DFT results

Formula & Symmetry & Case & Functional & Remark & Specific surface energy [J/m^2] \\
\hline
CoMgZr(001) surface & No. 63 & 11.9 Å thick layer & rVV10 & doubtful: it includes the strain energy of another functional's geometry & 1.7 \\
P$_3$Tc(010) surface & No. 62 & 4.6 Å thick layer & r2SCAN & - & 1.6 \\
PdSc(110) surface & No. 63 & 9.4 Å thick layer & HSEsol & doubtful: it includes the strain energy of another functional's geometry & 1.6 \\
Ag$_2$SeSiTe$_2$(010) surface & No. 36 & 7.4 Å thick layer & HSE06 & - & 0.1 \\
TiAl & I41/amd & (001) surface, 13.1 Å film & PBEsol & - & 1.8 \\
AsCrTe(100) surface & No. 29 & 6.3 Å thick layer & r2SCAN & - & 0.6 \\
AsHSr(110) surface & No. 11 & 9.5 Å thick layer & PET-OMat-S (machine-learned potential) & - & 0.3 \\
ThAu2In & Fm-3m & (110) surface, 7.5 Å film & r2SCAN & - & 1.1 \\
Pb$_3$SSe$_2$(010) surface & No. 15 & 19.2 Å thick layer & LDA & doubtful: it includes the strain energy of another functional's geometry & 0.5 \\
CePtSi(100) surface & No. 109 & 4.1 Å thick layer & PBEsol & - & 1.6 \\
hafnia(100) surface & No. 60 & 9.8 Å thick layer & r2SCAN & - & 2.0 \\
InPd$_2$Y$_2$(100) surface & No. 127 & 11.5 Å thick layer & optB86b-vdW & doubtful: it includes the strain energy of another functional's geometry & 1.5 \\
Bi2O2S & Pnnm & (100) surface, 3.8 Å film & PET-OMat-S (machine-learned potential) & - & 0.3 \\
CuGa$_2$Ni$_3$Zr$_2$(11-20) surface & No. 156 & 10.2 Å thick layer & PBEsol & - & 2.1 \\
LuCuIn & P-62m & (10-10) surface, 18.9 Å film & r2SCAN & - & 1.5 \\
Ti2Pd2InBi & I-42d & (110) surface, 6.6 Å film & r2SCAN & - & 1.5 \\